Calculations on BiTeBr (P3m1) with r2SCAN+D4 yield a net spin moment of 0.00 μB/atom.

Calculations on TaNaB4 (P6/mmm, #191) with r²SCAN yield a V/N of 10.2 Å^3/atom.

Calculations on CsBePO4 (Pnma) with r2SCAN+rVV10 yield a computed E_g of 6.08 eV.

Calculations on RhAsS (Pmn21, #31) with HSE yield an electronic band gap at the HSE06 level of 0.87 eV. Measurements on RhAsS (phase not stated) find a band gap of 1.2 eV.